First-principles data

CC(C)CHCHCC adsorbed on Ru(10-15)
functional: rev-vdW-DF2
remark: this method missed its lab check
formation energy ΔEf with respect to gaseous CH4 and H2: 6.94 eV

the reaction SiH2Br* → SiHBr* + H* on Si-terminated ZrSi2(021) (axes c < a < b)
functional: rev-vdW-DF2
remark: not checked against measurements
reaction energy for separately adsorbed reactants and products: -0.31 eV

Ir self-diffusion along the coincidence interface of Ir(111) with N-terminated wurtzite AlN(000-1), surface cell ratio 4:3, misorientation 30°, ε1 = 1% and ε2 = 1% in AlN
functional: RPBE
remark: the same calculation in r2SCAN missed its lab check; an idealized interface
Q = E_f + Em along [-101] (E_f = 0 if no defect must form): 2.84 eV
Q = E_f + Em along [1-21] (E_f = 0 if no defect must form): 2.84 eV
change in diffusion activation energy from bulk to boundary (direction of lowest activation energy): -1.23 eV

cubic Y2O3 [Ia-3], interstitial H, charge 0, spin 1/2, about C3 symmetry, nucleus: H with 6 O at 2.43 to 2.51 Å and 4 Y at 2.44 to 2.48 Å, part of the defect and with the most spin
functional: r2SCAN on HSE06 geometries
remark: this charge is never the stable one
isotropic ¹H HFCC a_iso: 1104 MHz
axial component b of the ¹H hyperfine tensor (with A∥ = a + 2b): 0.85 MHz
spin density integrated over the atom's Voronoi cell: 0.584 electrons

C [#227], shear plane (111), shear direction [11-2], constant isotropic confining pressure 8 GPa, all other stresses relaxed, stress and strain zeroed after pressurization
functional: r2SCAN
enthalpy change on shearing to 34.1% strain at constant pressure: 782.7 meV/atom

W [Im-3m], in tension along [211], other stresses relaxed
functional: r2SCAN
lowest phonon frequency at 15% tensile strain (small-supercell wavevectors, translational modes excluded, negative if imaginary): 2.24 THz

hydrogenated silicon nitride glass (SiN:H, H atomic fraction 20%) represented by Si44N62H26, one CH4 molecule, permeation bottleneck of one glass cell, within a ring comprising 6 silicon and 6 nitrogen atoms, nearest atom of the undisturbed matrix 1.77 Å from the centre, shortest contact 1.62 Å, H to H
functional: transition-state theory on r2SCAN+rVV10
remark: not checked against measurements; the glass is a bond-switching model; uncertain by an order of magnitude or more; a real film may be far more permeable
log10 permeability coefficient (mol m⁻¹ s⁻¹ Pa⁻¹) for that cell at 25 °C, dilute gas: -82.2
log10 permeability coefficient (mol m⁻¹ s⁻¹ Pa⁻¹) for that cell at 200 °C, dilute gas: -57.7
log10 permeability coefficient (mol m⁻¹ s⁻¹ Pa⁻¹) for that cell at 400 °C, dilute gas: -45.3

clean (110) surface of molybdenum, reaction MoO2Cl2 → MoO2Cl* + Cl* at a full inhibitor layer of hexafluoroacetylacetone (enol) (bound by Hhfac → C5HO2F6* + ½ H2; 2.6 per nm²), 1.54 nm² periodic slab, gas held at 10 Pa
functional: transition-state theory on optB88-vdW//r2SCAN+rVV10
remark: not checked against measurements; from a constrained structure, not a true saddle; the top may be a constrained point on the way into the layer; with estimated vibrations
log k (base 10, k in s⁻¹) for the surface reaction from the adsorbed state at 400 °C: -4.8

bixbyite In2O3, interstitial Ar (Ar_i)
functional: r2SCAN
remark: this charge state isn't settled
shortest Ar–O bond length, q = +3: 2.48 angstrom
shortest Ar–O bond length, q = +1: 2.42 angstrom

solid Zn(tBu)2, crystalline molecular solid, Pnma symmetry, primitive-cell Z = 4
functional: rev-vdW-DF2
mass per unit volume: 1.267 g/cm3
minimum cell length: 9.456 angstrom
second-longest unit-cell edge: 9.700 angstrom
maximum cell length: 10.263 angstrom
lowest non-acoustic phonon frequency at the Gamma point: 30 1/cm

oxygen-deficient Sc-doped rutile TiO2 (2 Ti-site Sc and 1 O vacancy in 8 f.u.), pseudomorphic (110) film on SnO2, lowest-energy arrangement identified, monoclinic Cm, parent rutile axes, a ≤ b
functional: r2SCAN+rVV10
remark: not checked against measurements; for one orientation of the dopants; the cell is polar, so this may be a frozen ferroelectric's response; undoped rutile TiO2 comes out much too soft; includes local shifts around the defects
polarization estimated from nominal ionic charges: 3.0 μC cm⁻²

dissociative electron ionisation of an isolated HNO3 molecule giving neutral NO3, H⁺ and 2 outgoing electrons, parent molecule: nitric acid
functional: r2SCAN-D4//ωB97X-D3(BJ)
thermodynamic threshold energy at 0 K: 17.59 eV